At the LDA level, As3 B3 In1 Sb1 (Pm) shows a density of electronic states g(E) within roughly 0.2 eV on either side of the Fermi level of 0.044 states/eV per atom.

According to rVV10, CuGeAsTe (R3m) has a density of electronic states g(E) within roughly 0.2 eV on either side of the Fermi level of 0.298 states/eV per atom and an average electron speed at the Fermi level of 4.513 10⁵ m/s.

At the r²SCAN level, Al2 Mn5 (R-3m) shows a density of electronic states g(E) within roughly 0.2 eV on either side of the Fermi level of 0.533 states/eV per atom, a DOS spin polarization near E_F of 4.29 % and a maximum local spin moment of 3.500 Bohr magnetons.

At the LDA level, Fe1 Ge1 Pd1 Rh1 (F-43m) shows a density of electronic states g(E) within roughly 0.2 eV on either side of the Fermi level of 1.101 states/eV per atom, an average electron speed at the Fermi level of 2.392 10⁵ m/s, a DOS spin polarization near E_F of -48.89 % and a maximum local spin moment of 2.938 Bohr magnetons.